With DFT (r2SCAN), we obtain for LiNiH3 (Pm-3m) a magnetization M of 0.00 μB/atom.
Calculations on MnInGaAlO6 (P3m1) with hybrid DFT (HSE06) (remark: the magnetic order is undecided) yield a largest atomic magnetic moment of 3.15 Bohr magnetons and a magnetisation μ$_{0M}$ of 0.15 T.